Q: What does r2SCAN+rVV10 give for Ba2SrCaTi4O12 (space group I4mm) (remark: doubtful: the cell and its end members may not have kept one structure)?
A: The excess enthalpy over a mechanical mixture of P4mm BaSrTi2O6 and P4mm BaCaTi2O6 is 0.990 meV atom⁻¹.